Q: What does DFT-r2SCAN give for Ta6V7 (space group R-3m)?
A: The elastic constant (C11) is 275 GPa, the elastic constant (C12) is 177 GPa, the elastic constant (C13) is 168 GPa, the elastic constant (C33) is 297 GPa, the elastic constant (C44) is 57.0 GPa and the elastic constant (C14) is -0.8 GPa.